Computed values

Compound	Symmetry	Case	Theory	Result
Ni3Cd2Al2	I4/mmm	-	r2SCAN meta-GGA	mean atomic volume 13.9 Å³/atom
zinc sulfide (Zn$_{24}$S$_{23}$)	Pm, No. 6	-	DFT-LDA	ρ 4.41 g/cm^3
Ti$_2$Sn$_3$TaSe$_3$S$_3$	P6$_3$, No. 173	-	r2SCAN+rVV10	ρ 6.01 g/cm^3; energy relative to competing phases 109 meV atom⁻¹; E$_{coh}$ 4.75 eV/atom; D(E$_F$) 0.45 per eV per atom
Zr$_2$AlN MAX phase	-	compare: mixture	PBEsol against the same mixture relaxed again	PBEsol decomposition energy ΔE$_{decomp}$ (compound minus competing-phase mixture) 23 meV atom⁻¹